Simulation summary

Formula; Space group; System; Functional; Result; expt.
tin tetrahydride; I-42m, #121; -; rev-vdW-DF2; average volume per atom 16 Å³/atom; -
Ga2 Ge1 Mn1 Sr1; P4/nmm, #129; -; r2SCAN meta-GGA; "volumetric mass density 5.70 g/cm³; formation energy with respect to competing phases -4 meV atom⁻¹; cohesion energy 3.42 eV atom⁻¹; total density of states (TDOS) at EF 0.13 per eV per atom"; -
F8 Sn1 V1; C2/m, #12; -; r2SCAN+rVV10; average volume per atom 12 Å³/atom; -
Cd1 F2 Mn1 O1; Cc, #9; -; r2SCAN+U; average volume per atom 13 Å³/atom; -
Br1 F5 Fe2; Amm2, #38; -; r2SCAN+U; average volume per atom 16 Å³/atom; -
CeMgF6; Fm-3m; compare: mixture; LDA against the same mixture; LDA decomposition energy (compound minus competing-phase mixture) 62 meV atom⁻¹; -
EuH2B2O3; P31m; -; r2SCAN meta-GGA; average volume per atom 9 Å³/atom; -
Co3 Fe1 Se8; R-3, #148; -; r2SCAN meta-GGA; magnetic moment per atom 0.2 μB per atom; -
Li7 Sn1; R-3m, #166; -; DFT (PBE); average volume per atom 19 Å³/atom; -
LiScHf2N4; I-4m2; -; r2SCAN meta-GGA; "modulus of rigidity 159.7 GPa; E-modulus 384 GPa"; -
α′-NaV₂O₅; -; -; r2SCAN+rVV10; "volumetric mass density 3.62 g/cm³; formation energy with respect to competing phases -20 meV atom⁻¹; cohesion energy 5.76 eV atom⁻¹"; NaV2O5 (α', Pmn21): density 3.47 g/cm³ (X-ray density from lattice constants)
Ir1 Nb1 Ru1 Si1; Cmc2₁, #36; -; r2SCAN meta-GGA; ΔEf -0.7 eV atom⁻¹; -